[harmonic transition-state theory on rev-vdW-DF2] CH2CH(CH)O(ads) → CHCH(CH)O(ads) + H(ads) on the Ir(211) surface (remark: this method missed its lab check on barriers): log10(k1/s⁻¹), forward step, T = 200 °C = 9.5, log10(k1/s⁻¹), forward step, T = 300 °C = 10.2, log10(k1/s⁻¹), forward step, T = 400 °C = 10.7, log10 of the reverse rate constant in s⁻¹ at 300 °C, per site at unit coverages = 5.3